Simulation summary

* BaSm2FeS5 [I4/mcm]: DFT (PBE) formation energy -1.97 eV per atom
* TaNbW2Al12 [Pmmm]: DFT (PBEsol) density of states within about 0.4 eV of the Fermi level 0.410 states/eV per atom
* TiTaN2 [P4/mmm]: DFT (PBE) volume 10.2 Å³ per atom
* TiSiO4 [P2/c], at 8 GPa: SCAN (remark: doubtful) mean electron effective mass 2.31 electron masses
* ScGaN$_2$ [P$\bar{4}$m2], +3% uniaxial strain parallel to [100]: DFT (PBEsol) hole mass (harmonic mean over directions) 1.323 m_e, energy relative to the unstrained cell 6.250 meV/atom, uniaxial stress, positive in tension 5.116 GPa
* rock-salt lithium chloride: DFT (PBE) density 2.068 g/cm³, mean distance to the nearest neighbour 2.572 Å, lattice constant a 5.145 Å, mean distance from the Li site to its 6 nearest neighbours 2.572 Å [measured: density = 2.068 g/cm³ (rock salt, 295 K, X-ray density), a = 5.14 Å (NaCl structure, 298 K)]
* As2O3, sheet: vdW-DF2 electron affinity 2.00 eV
* Cd$_3$Zn$_2$S$_3$Se$_2$ [Cm], +1.12% [001]/[010] shear strain: Stillinger-Weber (force field) energy relative to the unstrained cell 0.281 meV/atom, shear stress 0.334 GPa
* Mg$_5$Zn$_3$S$_4$Se$_4$ [Cm]: r2SCAN meta-GGA volume 23.1 Å³ per atom
* Ag$_3$Pt$_3$Si$_2$ [Pmmm]: DFT (PBEsol) formation energy -0.11 eV per atom
* half-Heusler YAuSn: DFT (PBEsol) bulk modulus 91 GPa
* MgZnO$_2$ [Pm], (001) in-plane biaxial strain of +1%: DFT (PBE) energy relative to the unstrained cell 1.904 meV/atom, mean in-plane stress, positive in tension 3.280 GPa
* lutetium niobate [P$\bar{4}$m2]: PW91 computed smallest direct gap 2.039 eV
* Hf$_2$Co$_{21}$B$_6$ [Fm$\bar{3}$m]: DFT (PBE) volume 10.2 Å³ per atom
* 1T-SnSe2 [P-3m1]: PBE+D3(BJ) shear modulus (Hill average) 19.59 GPa, Young's modulus (Hill average) 49.36 GPa, elastic constant C11 102.8 GPa, elastic constant C12 28.32 GPa, elastic constant C13 17.87 GPa
* Zn3S2Se [Cm], -2.4% uniaxial strain along [100]: WC computed band gap 1.64 eV
* GaAlAs$_2$ [P3m1]: GW (G0W0@PBEsol) computed band gap 1.73 eV
* SnSi$_5$ [P3m1], +3.6% [0001]/[11$\bar{2}$0] shear strain: PET-MAD-S 1.6 (machine-learned potential) lowest optical phonon at the zone centre (negative if imaginary) 70.61 cm⁻¹
* MgCdTe2 [P3m1], +0.75% biaxial strain in the (0001) plane: r2SCAN meta-GGA hole mass (harmonic mean over directions) 0.421 m_e
* vacancy-ordered double perovskite cesium hexachloroplatinate, under uniaxial strain of +1% in the [111] direction, other dimensions fixed: DFT (PBEsol) mean distance to the nearest neighbour 2.609 Å, shortest distance from Pt to its first shell of neighbours 2.323 Å, longest distance from Pt to its first shell of neighbours 2.323 Å
* InGa$_3$Al$_2$N$_6$ [P$\bar{4}$m2], (001) in-plane biaxial strain of -1.5%: DFT (PBE) lowest optical phonon at the zone centre (negative if imaginary) 89.30 cm⁻¹, mean electronic relative permittivity 5.960
* ZrCo$_4$Al$_8$ [I4/mmm]: SevenNet-0 (machine-learned potential) (remark: without LO-TO splitting) highest zone-center phonon frequency 373 cm⁻¹
* LaAsS3 [P21/m]: PET-MAD-S 1.6 (machine-learned potential) formation energy -1.40 eV per atom
* MnFeNi2 [Pmmm], on the lattice of MnFePt2: optB86b-vdW density of states within about 0.4 eV of the Fermi level 1.005 states/eV per atom, largest spin moment on one atom 3.547 μB
* HfV [P$\bar{6}$m2]: PET-OMat-S (machine-learned potential) bulk modulus 111 GPa
* BaCaHfTiO$_6$ [I$\bar{4}$], (001) in-plane biaxial strain of -3%: DFT-LDA lattice constant a 5.386 Å, lattice constant c 8.214 Å, density 6.965 g/cm³, mean distance to the nearest neighbour 2.065 Å, shortest distance from Ti to its first shell of neighbours 1.906 Å, longest distance from Ti to its first shell of neighbours 2.021 Å
* low-temperature lithium arsenate, under uniaxial strain of +2.4% in the [001] direction, other dimensions fixed: PET-OMAD-S (machine-learned potential) energy relative to the unstrained cell 2.315 meV/atom, uniaxial stress, positive in tension 2.844 GPa
* Rb$_2$AgSbBr$_6$ [Fm$\bar{3}$m], lattice fixed to that of K$_2$AgSbBr$_6$: LAK computed band gap 1.26 eV
* Na3AsSe4 [P-421c]: DFT (PBEsol) volume 24.2 Å³ per atom
* germanium selenide, isolated sheet, lattice fixed to that of GeTe: LAK hole mass (harmonic mean over directions) 0.312 m_e
* NiAs-type titanium arsenide: DFT (PBEsol) density of states within about 0.2 eV of the Fermi level 0.794 states/eV per atom, mean Fermi velocity 3.041 10⁵ m/s
* Ag3In3Bi2 [Pm], at 3 GPa: DFT (PBEsol) volume 22.6 Å³ per atom